DFT results

| Crystal | Symmetry | Theory | Remark | Energy of mixing ΔE_mix (reference states: ScCo3B2 and ScNi3B2, both in space group P6/mmm) [meV per atom] |
|---|---|---|---|---|
| ScCoNi2B2 | Cccm | MACE-MPA-0 (machine-learned potential) | doubtful: the cell and its end members may not have kept one structure | -7.895 |